Simulation summary

Formula; Symmetry; Functional; Result
CuC₄NH₃I; P-1; r2SCAN+rVV10 shifted to the HSE06 gap; "index of refraction at 589 nm along a principal axis tilted 9° from a 2.26; principal refractive index at 589 nm (22° from b) 2.43; refractive index at 589 nm approximately along c* 2.56"
copper(II) chromate; Imma; r2SCAN+rVV10 shifted to the HSE06 gap; "index of refraction for a-polarized light (589 nm) 2.43; refractive index n_b at 589 nm 2.39; n_c(589 nm) 2.22"
BaGe₆N₈; Imm2; r2SCAN shifted to the HSE06 gap; "index of refraction for a-polarized light (589 nm) 2.24; refractive index n_b at 589 nm 2.28; n_c(589 nm) 2.23"
Cl₈Fe₂LiRb; C2/m; r2SCAN+U+rVV10 shifted to the HSE06 gap; "index of refraction at 589 nm along a principal axis tilted 16° from a 1.80; refractive index n_b at 589 nm 1.81; index of refraction at 589 nm for light polarized 26° from the c-axis 1.83"
Ga₃Na₂Sb₃; Pnma; r2SCAN+rVV10 shifted to the HSE06 gap; "index of refraction for a-polarized light (589 nm) 5.17; refractive index n_b at 589 nm 4.98; n_c(589 nm) 4.96"
B₂Ca₂MnO₆; C2/m; r2SCAN+U shifted to the HSE06 gap; "index of refraction at 589 nm for light polarized 9° from the c-axis 1.75; refractive index n_b at 589 nm 1.80; refractive index at 589 nm nearly normal to the bc plane 1.82"
Ag₂CuPS₄; I-4; r2SCAN shifted to the HSE06 gap; "ordinary refractive index at 589 nm 2.81; n_c(589 nm) 2.79"
YBiO2I2; P4mm; r2SCAN shifted to the HSE06 gap+SOC; "ordinary refractive index at 589 nm 2.78; n_c(589 nm) 2.50"
CsF₆Po; R-3m; r2SCAN shifted to the HSE06 gap; "ordinary refractive index at 589 nm 1.57; n_c(589 nm) 1.58"
Au₂CsRbTe₄Zr; P2; r2SCAN+rVV10 shifted to the HSE06 gap; "refractive index n_b at 589 nm 3.23; index of refraction for a-polarized light (589 nm) 3.28; n(589 nm, E ⊥ ab) 3.32"
As₂AuK₅; P6₃/mmc; r2SCAN+rVV10 shifted to the HSE06 gap; "ordinary refractive index at 589 nm 2.62; n_c(589 nm) 4.50"
K6MoP4; P63mc; r2SCAN+rVV10 shifted to the HSE06 gap; "ordinary refractive index at 589 nm 3.56; n_c(589 nm) 3.04"
AuCrSe4; P2/m; r2SCAN shifted to the HSE06 gap; "index of refraction at 589 nm along a principal axis tilted 26° from a 3.88; index of refraction at 589 nm for light polarized 24° from the c-axis 4.78; refractive index n_b at 589 nm 5.39"
HgTcO4Cl; C2/m; r2SCAN+rVV10 shifted to the HSE06 gap; "refractive index n_b at 589 nm 2.07; index of refraction at 589 nm along a principal axis tilted 20° from a 2.09; index of refraction at 589 nm for light polarized 50° from the c-axis 2.23"
Br₆InMnSc; P312; r2SCAN+U+rVV10 shifted to the HSE06 gap; "ordinary refractive index at 589 nm 2.12; n_c(589 nm) 2.14"
Cl₅O₄Re₂; P-1; r2SCAN+rVV10 shifted to the HSE06 gap; "index of refraction at 589 nm along a principal axis tilted 48° from a 2.05; principal refractive index at 589 nm (40° from b) 2.20; index of refraction at 589 nm for light polarized 50° from the c-axis 2.28"